Simulation summary

Cm5Ru2O12 (C2/m, #12) was studied in r²SCAN shifted to the HSE06 gap, where its refractive index at 589 nm at 21° to the c axis equals 2.90, its refractive index at 589 nm in a direction 39° from the a axis equals 3.26 and its refractive index n along [010] at λ = 589 nm equals 3.97.
the potassium zinc arsenide K4ZnAs2 (R-3m, #166) was studied in r²SCAN+rVV10 shifted to the HSE06 gap, where its RI at 589 nm (polarization ⊥ c) equals 2.42 and its refractive index n in the crystallographic c direction at λ = 589 nm equals 3.23.